TiTaTe4 in P2/m, no. 10; r2SCAN+rVV10; layer thickness between outermost atomic planes 3.52 Å; strain ε of the layer when freed from the bulk 0.0 %; bulk layer spacing d 6.96 Å; shortest interlayer contact 4.04 Å
IrSF in R3m, no. 160; r2SCAN+rVV10; layer thickness between outermost atomic planes 2.32 Å; strain ε of the layer when freed from the bulk 0.0 %; bulk layer spacing d 4.89 Å; shortest interlayer contact 3.20 Å
KNbH2Cl8 in P-1; r2SCAN+rVV10; layer thickness between outermost atomic planes 5.81 Å; bulk layer spacing d 6.56 Å; shortest interlayer contact 3.23 Å
NiGeS3 in Amm2, no. 38; r2SCAN+rVV10; layer thickness between outermost atomic planes 2.91 Å; strain ε of the layer when freed from the bulk 0.0 %; bulk layer spacing d 5.99 Å; shortest interlayer contact 3.36 Å
V2P4S13 in P-1, no. 2; r2SCAN+rVV10; layer thickness between outermost atomic planes 3.29 Å; bulk layer spacing d 5.78 Å; shortest interlayer contact 3.45 Å
Cd(NO3)(OH)·H2O in Pbca, no. 61; r2SCAN+rVV10; layer thickness between outermost atomic planes 5.93 Å; bulk layer spacing d 6.66 Å; shortest interlayer contact 1.93 Å
MgIn2Se2S2 in R-3m, no. 166; r2SCAN+rVV10; layer thickness between outermost atomic planes 9.81 Å; strain ε of the layer when freed from the bulk 0.0 %; bulk layer spacing d 12.98 Å; shortest interlayer contact 3.92 Å
ScAlSe3 in Ama2, no. 40; r2SCAN+rVV10; layer thickness between outermost atomic planes 7.58 Å; bulk layer spacing d 10.72 Å; shortest interlayer contact 3.74 Å
ZrTe3 in P21/m, no. 11; r2SCAN+rVV10; layer thickness between outermost atomic planes 6.82 Å; strain ε of the layer when freed from the bulk 0.0 %; bulk layer spacing d 10.15 Å; shortest interlayer contact 4.17 Å
AgNb2S4 in P3m1, no. 156; r2SCAN+rVV10; layer thickness between outermost atomic planes 10.36 Å; strain ε of the layer when freed from the bulk 0.0 %; bulk layer spacing d 13.39 Å; shortest interlayer contact 3.59 Å
Pb(OH)Cl in C2/m, no. 12; r2SCAN+rVV10; layer thickness between outermost atomic planes 3.81 Å; bulk layer spacing d 6.39 Å; shortest interlayer contact 3.41 Å
La6Co2Pd in P-31m; r2SCAN+rVV10; layer thickness between outermost atomic planes 2.86 Å; strain ε of the layer when freed from the bulk 2.5 %; bulk layer spacing d 6.69 Å; shortest interlayer contact 4.17 Å